Simulation summary

| formula | system | method | remark | log10 of the rate constant in s⁻¹ (200 °C) | log10 of the rate constant in s⁻¹ (300 °C) | log10 of the rate constant in s⁻¹ (400 °C) |
|---|---|---|---|---|---|---|
| outward migration of oxygen at the Ir(211) stepped surface | 11 O adatoms per cell (15.1 per nm²), the least tightly bound one going from its lowest-energy absorbed state 2.15–4.3 Å deep to the lowest-energy one up to 2.15 Å deep, the rest staying on the surface | r2SCAN+rVV10 + harmonic transition-state theory on rescaled rev-vdW-DF2 geometries and vibrations | not checked against measurements | -6.1 | -2.7 | -0.3 |
| diffusion of subsurface S toward the Si-terminated Mo3Si(110) surface | 1.5 S/nm², most stable site at 2.15–4.3 Å depth → most stable site at depth ≤ 2.15 Å | RPBE + harmonic transition-state theory on rescaled rev-vdW-DF2 geometries and vibrations | not checked against measurements; metastable, as a structure with a displaced host atom lies over 1 eV lower | 3.0 | 4.7 | 5.9 |